DFT results

Calculations on Rh$_3$Pt$_3$Au$_2$Zn$_4$ [I4/mmm] with DFT (PBEsol) (remark: without LO-TO splitting) yield a highest-frequency Γ mode without LO–TO splitting of 245 1/cm.